| formula | space group | case | theory | remark | result |
|---|---|---|---|---|---|
| PbThI6 | P-31c | Te incorporated on the I sublattice | r2SCAN+rVV10, against HSE06's band edges | - | depth of the defect's deepest level from the nearer band edge 1.07 eV; donor level below the CBM 2.17 eV; dopant acceptor level above the valence band maximum 1.07 eV |
| Y2MgSe4 | Fd-3m | H in an interstitial position | r2SCAN+rVV10, against HSE06's band edges | - | depth of the defect's deepest level from the nearer band edge 0.79 eV; depth of the hydrogen interstitial donor level below the conduction band edge 0.79 eV; energy of the defect's acceptor level (E_VBM = 0) 1.38 eV |
| CsI2Br | Pnma | H in an interstitial position | r2SCAN+rVV10, against HSE06's band edges | - | depth of the defect's deepest level from the nearer band edge 1.31 eV; donor level below the CBM 1.51 eV; H_i acceptor level above the VBM 1.56 eV |
| K3OCl | Pnma | N on O's site | r2SCAN+rVV10, against HSE06's band edges | - | depth of the defect's deepest level from the nearer band edge 0.75 eV; donor level below the CBM 1.67 eV; dopant acceptor level above the valence band maximum 2.40 eV |
| Na3RhCl6 | P-31c | H in an interstitial position | r2SCAN, against HSE06's band edges | - | depth of the defect's deepest level from the nearer band edge 1.64 eV; donor level below the CBM 1.64 eV; H_i acceptor level above the VBM 2.22 eV |
| Cs3AlTe3 | P21/c | Sb incorporated on the Te sublattice | r2SCAN+rVV10, against HSE06's band edges | - | depth of the defect's deepest level from the nearer band edge 1.33 eV; donor level below the CBM 2.42 eV; E_A − E_V of the dopant 1.33 eV |
| Ba2P2S6 | P21/c | interstitial H | r2SCAN+rVV10, against HSE06's band edges | - | depth of the defect's deepest level from the nearer band edge 2.03 eV; donor level below the CBM 2.03 eV; H_i acceptor level above the VBM 2.26 eV |
| Pb2OF2 | P42/nmc | Tl incorporated on the Pb sublattice | r2SCAN, against HSE06's band edges | - | depth of the defect's deepest level from the nearer band edge 1.37 eV; donor level below the CBM 2.47 eV; dopant acceptor level above the valence band maximum 1.37 eV |
| Cs3As2I9 | P-3m1 | H in an interstitial position | r2SCAN+rVV10, against HSE06's band edges | - | depth of the defect's deepest level from the nearer band edge 0.66 eV; donor level below the CBM 0.66 eV; H_i acceptor level above the VBM 1.29 eV |
| Cs2SiS3 | C2/m | P incorporated on the S sublattice | r2SCAN+rVV10, against HSE06's band edges | - | depth of the defect's deepest level from the nearer band edge 1.77 eV; donor level below the CBM 2.93 eV; dopant acceptor level above the valence band maximum 1.77 eV |
| Tm2TeS2 | Immm | P incorporated on the S sublattice | r2SCAN+rVV10, against HSE06's band edges | 4f levels left out | depth of the defect's deepest level from the nearer band edge 0.66 eV; dopant acceptor level above the valence band maximum 0.66 eV |
| BaNiO2 | Cmcm | interstitial H | r2SCAN, against HSE06's band edges | - | depth of the defect's deepest level from the nearer band edge 1.32 eV; donor level below the CBM 1.36 eV; H_i acceptor level above the VBM 1.36 eV |
| BaPo | Fm-3m | K on Ba's site | r2SCAN+rVV10, against HSE06's band edges | - | depth of the defect's deepest level from the nearer band edge 0.09 eV; donor level below the CBM 2.06 eV; dopant acceptor level above the valence band maximum 0.09 eV |
| K2TiS3 | C2/c | H in an interstitial position | r2SCAN+rVV10, against HSE06's band edges | - | depth of the defect's deepest level from the nearer band edge 0.69 eV; depth of the hydrogen interstitial donor level below the conduction band edge 0.69 eV |
| Ca2BiI | C2/m | H in an interstitial position | r2SCAN+rVV10, against HSE06's band edges | - | depth of the defect's deepest level from the nearer band edge 0.61 eV; donor level below the CBM 0.97 eV; energy of the defect's acceptor level (E_VBM = 0) 0.61 eV |
| PrAlH6 | R-3m | H self-interstitial | r2SCAN, against HSE06's band edges | 4f levels left out | depth of the defect's deepest level from the nearer band edge 0.56 eV; donor level below the CBM 0.56 eV; H_i acceptor level above the VBM 2.56 eV |